- Fe4Co3Ni (Cmmm), +3% shear strain between [100] and [010]: EAM (force field) strain energy E_s 3.931 meV/atom, shear stress τ 3.680 GPa
- Na3LiS4 (P3m1), +1% biaxial strain in the (0001) plane: PBEsol+D3(BJ) strain energy E_s 1.026 meV/atom, half-trace of the in-plane stress tensor (compression negative) 0.836 GPa
- NbSiC2 (P3m1), +1.5% strain applied along the [1-100] axis: CHGNet 0.3.0 (machine-learned potential) strain energy E_s 0.884 meV/atom, stress along the uniaxial loading direction (positive for tension) 2.255 GPa
- Ge2SiN4 (I-42d), -2.25% biaxial strain in the (100) plane, other dimensions held: LDA strain energy E_s 16.81 meV/atom, half-trace of the in-plane stress tensor (compression negative) -11.88 GPa
- Ga5AlSb6 (C222), -3% biaxial strain in the (001) plane: PBE strain energy E_s 14.24 meV/atom, half-trace of the in-plane stress tensor (compression negative) -2.569 GPa
- Zn2MgO3 (I-4m2), ε_biax = -2.4% in the (001) plane: vdW-DF-C09 strain energy E_s 4.725 meV/atom, half-trace of the in-plane stress tensor (compression negative) -2.665 GPa
- ScInGaAlS6 (R3), -1% biaxial strain in the (11-20) plane: PBE strain energy E_s 1.749 meV/atom, half-trace of the in-plane stress tensor (compression negative) -1.312 GPa
- GaIn2ScO6 (R3), ε_biax = -2.4% in the (0001) plane: SevenNet-l3i5 (machine-learned potential) strain energy E_s 14.38 meV/atom, half-trace of the in-plane stress tensor (compression negative) -8.031 GPa
- 2H-tungsten diselenide, ε_biax = +2% in the (0001) plane: optB88-vdW strain energy E_s 10.71 meV/atom, half-trace of the in-plane stress tensor (compression negative) 4.002 GPa
- Ga2AlScN4 (Pm), shear strain of +1.8% between the [001] and [100] directions: PBEsol strain energy E_s 0.937 meV/atom, shear stress τ 1.409 GPa
- SnGeSeTe (R3m), +2.25% shear strain between [0001] and [1-100]: PET-OMat-S (machine-learned potential) strain energy E_s 0.967 meV/atom, shear stress τ 0.482 GPa
- Pb4SeTe3 (R-3m), -1.5% strain applied along the [11-20] axis: GFN1-xTB (tight binding) strain energy E_s 1.155 meV/atom, stress along the uniaxial loading direction (positive for tension) -0.830 GPa
- Zn8S7Se (P3m1), +3% uniaxial strain along [0001]: Stillinger-Weber (force field) strain energy E_s 3.992 meV/atom, stress along the uniaxial loading direction (positive for tension) 2.126 GPa
- NiCu2Zn (P4/mmm), +1.6% biaxial strain in the (001) plane: CHGNet 0.3.0 (machine-learned potential) strain energy E_s 1.890 meV/atom, half-trace of the in-plane stress tensor (compression negative) 1.383 GPa
- NbHf2O6 (P-3m1), ε_biax = +3% in the (0001) plane: MACE-MPA-0 (machine-learned potential) strain energy E_s 14.77 meV/atom, half-trace of the in-plane stress tensor (compression negative) 6.983 GPa
- MoSe2, sheet, +1.5% biaxial strain in its plane: r2SCAN strain energy E_s 6.007 meV/atom, mean in-plane stress (σ_xx + σ_yy)/2 (negative in compression) 2.070 N/m
- Co8MoNbTa2 (P3m1), +0.8% strain applied along the [0001] axis: PET-OMat-S (machine-learned potential) strain energy E_s 0.700 meV/atom, stress along the uniaxial loading direction (positive for tension) 2.178 GPa
- Hg2AsF (P-6m2), +1.5% biaxial strain in the (0001) plane: PET-OMat-S (machine-learned potential) strain energy E_s 2.932 meV/atom, half-trace of the in-plane stress tensor (compression negative) 1.276 GPa
- ZnSiO3 (Cm), +2% biaxial strain in the (001) plane, other dimensions held: PBEsol strain energy E_s 7.765 meV/atom, half-trace of the in-plane stress tensor (compression negative) 6.344 GPa
- TiZrHfPb3O9 (P3m1), ε_biax = +1% in the (0001) plane: revPBE strain energy E_s 2.384 meV/atom, half-trace of the in-plane stress tensor (compression negative) 2.608 GPa
- AlFeMnAs (P21), +2% strain applied along the [100] axis: PET-OMat-S (machine-learned potential) strain energy E_s 2.651 meV/atom, stress along the uniaxial loading direction (positive for tension) 3.145 GPa
- anatase titanium dioxide, -1.5% strain applied along the [001] axis: PET-OMat-S (machine-learned potential) strain energy E_s 0.946 meV/atom, stress along the uniaxial loading direction (positive for tension) -1.714 GPa
- CaCdO2 (P4/mmm), +3.6% biaxial strain in the (001) plane: PBE strain energy E_s 19.78 meV/atom, half-trace of the in-plane stress tensor (compression negative) 5.906 GPa
- GdBi (Fm-3m), -0.8% biaxial strain in the (111) plane: PET-OMat-S (machine-learned potential) strain energy E_s 0.731 meV/atom, half-trace of the in-plane stress tensor (compression negative) -0.434 GPa
- Co3Pt2Ni3 (P-4m2), -1% biaxial strain in the (001) plane: EAM (force field) strain energy E_s 1.226 meV/atom, half-trace of the in-plane stress tensor (compression negative) -1.733 GPa
- hexagonal cadmium telluride, ε_biax = -2% in the (11-20) plane: bond-order (force field) strain energy E_s 5.337 meV/atom, half-trace of the in-plane stress tensor (compression negative) -1.254 GPa
- 2H-SnS2 (P-3m1), -0.8% biaxial strain in the (0001) plane: LDA strain energy E_s 1.356 meV/atom, half-trace of the in-plane stress tensor (compression negative) -1.284 GPa
- Ni3GeSi2 (Pm), -1% strain applied along the [001] axis: r2SCAN (remark: doubtful: the k-mesh, or the interpolation on it, may be too coarse) strain energy E_s 0.584 meV/atom, stress along the uniaxial loading direction (positive for tension) -1.106 GPa
- ZrHf3O8 (Amm2), -1% strain applied along the [001] axis: PBE strain energy E_s 1.085 meV/atom, stress along the uniaxial loading direction (positive for tension) -2.750 GPa
- Cu5Pt (Cmmm), -1% strain applied along the [001] axis: PET-OMAD-S (machine-learned potential) strain energy E_s 0.301 meV/atom, stress along the uniaxial loading direction (positive for tension) -0.811 GPa
- Ga4CdMgO8 (F-43m), +1% strain applied along the [110] axis: GFN1-xTB (tight binding) strain energy E_s 0.304 meV/atom, stress along the uniaxial loading direction (positive for tension) 0.849 GPa
- In2NAs (P3m1), ε_biax = -0.5% in the (0001) plane: MACE-MPA-0 (machine-learned potential) strain energy E_s 0.421 meV/atom, half-trace of the in-plane stress tensor (compression negative) -0.614 GPa